Crystal  System  Theory  Remark  Result
Mn-doped Rh(111)/bcc Ta(110) coincidence interface  solute on the most compressed Rh site, 1 solute per 0.75 nm², 6:5 surface-cell match, 19.5° rotation, Ta strained -0.4% and -2.4%  r²SCAN  not checked against measurements; an idealized interface, with no sites tried inside the Ta  segregation energy from a substitutional site in bulk Rh (negative if bound) 0.01 eV
Zr at the coincidence interface of Rh(111) with β-Si3N4(0001)  one solute atom per 1.56 nm², matched at 25:3 surface cells, rotated by 30°, Si3N4 strained by 2% and 2%  RPBE  not checked against measurements; an idealized interface, with no sites tried inside the Si3N4  segregation energy from a substitutional site in bulk Rh (negative if bound) (most stable site) -0.97 eV
In-doped Rh Σ5 (210)[001] symmetric tilt grain boundary (fcc)  Rh substitutional site, 2.8 Å off the boundary plane, 1 solute/0.81 nm²  r²SCAN  this method missed its lab check  segregation energy from a substitutional site in bulk Rh (negative if bound) -0.16 eV
Nb at the Rh/α-Al2O3 coincidence phase boundary, (111) plane of Rh against the Al-terminated (0001) plane of α-Al2O3  substituting for Rh 3.2 Å from the interface plane, one solute atom per 0.75 nm², matched at 3:1 surface cells, rotated by 30°, Al2O3 strained by -2.2% and -2.2%  r²SCAN  not checked against measurements; an idealized interface, with no sites tried inside the Al2O3; the cell's two interfaces act on each other across the thin layer; a lower structure may exist; the host has moments that may be an artifact  segregation energy from a substitutional site in bulk Rh (negative if bound) -0.33 eV